1. O vacancy in the vicinity of the a-InGaZnO<sub>4</sub>/a-SiO<sub>2</sub> interface, 1.3 Å into the amorphous InGaZnO4 from interface 1, total charge +1, reaction: H in the O vacancy → the vacancy + H on a nearby anion: r2SCAN + harmonic transition-state theory (remark: one path at one site in one model; only H's modes are counted; no tunnelling; not checked against measurements) kinetic isotope effect on the forward rate, hydrogen over deuterium (at 125 °C) 2.0, kinetic isotope effect on the forward rate, hydrogen over deuterium (at 400 °C) 1.6
2. trivalent silicon defect bonded to three oxygen atoms near the SiO<sub>2</sub>/Si(001) interface in model 4, 3.3 Å into the amorphous SiO2 from interface 1, total charge 0, reaction: Si• + H2 → Si-H + H: r2SCAN + harmonic transition-state theory (remark: one path at one site in one model; only H's modes are counted; no tunnelling; the same calculation in HSE06 missed its lab check) kinetic isotope effect on the forward rate, hydrogen over deuterium (at 125 °C) 4.6, kinetic isotope effect on the forward rate, hydrogen over deuterium (at 400 °C) 2.9